Calculated properties

* one added water molecule (whole or as two hydroxyls) in amorphous In-Zn oxide (In:Zn = 1:3), at a site beside a void where it rests at charge 0 as two hydroxyls, with O bonded to Zn at 1.95 Å, In at 2.12 Å, and O bonded to Zn at 1.94 Å, Zn at 2.03 Å, In at 2.24 Å, Fermi level at the conduction band minimum, against water vapour: DD-PBE0 (remark: a learned potential made the glass; not checked against measurements, and a related check on crystals missed; without dispersion; one site in one model) defect formation energy, q = 0 -0.56 eV
* Mo(CO)5 adsorbed on tetragonal MoSi2(110) with mixed Mo/Si termination: r2SCAN+rVV10//rev-vdW-DF2 (remark: the same calculation in rev-vdW-DF2 missed its lab check; a pose with a barely broken bond is lower; some starts fell apart, so it may be short-lived) formation energy relative to Mo(s), CH$_4$(g), H$_2$O(g) and H$_2$(g) 8.29 eV
* adsorbed atomic H on Co/Si-terminated, (100)-oriented CoSi predosed with Si to a coverage of 14.1 × 10¹⁴ adatoms/cm², slab cell with a surface area of 1.56 nm²: RPBE//rev-vdW-DF2 (remark: the same calculation in rev-vdW-DF2 missed its lab check on clean surfaces) reaction energy of formation from gaseous H$_2$ -0.38 eV
* one added water molecule (whole or as two hydroxyls) in amorphous In-Ga-Zn oxide (In:Ga:Zn = 4:1:1), at a site beside a void where it rests at charge 0 as two hydroxyls, with O bonded to Zn at 2.08 Å, In at 2.26 Å, In at 2.26 Å, and O bonded to In at 2.09 Å, In at 2.17 Å, Fermi level at the conduction band minimum, against water vapour: r2SCAN (remark: a learned potential made the glass; not checked against measurements, and a related check on crystals missed; without dispersion; one site in one model) defect formation energy, q = 0 -1.03 eV